Calculated properties

Task: estimate the r2SCAN on HSE06 geometries result for a complex of a carbon dopant on a boron site and a missing nitrogen atom (CB–VN) in cubic BN [F-43m] (charge +1, spin 1/2, about C3v symmetry, nucleus: B with 4 N at 1.56 Å, 3.7 Å from the atom with the most spin, mean of 3 alike).
Answer: ¹¹B quadrupolar coupling constant C_Q 0.12 MHz and local spin population from Voronoi analysis 0.002 electrons